DFT results

HSE06 on r²SCAN geometries predicts that a Ga atom (bonded to 4 O; 2.45 Å from the defect) at interstitial H (charge +1; as a hydroxyl; nearest metals Ga at 2.4 Å, Ga at 2.5 Å, In at 2.5 Å, In at 2.6 Å and Zn at 3.3 Å) in amorphous InGaZnO4 (remark: such values missed their lab check; a learned potential made the glass; the sign means little, as η is near 1) has a NQCC C_Q for Ga-71 of 16.2 MHz.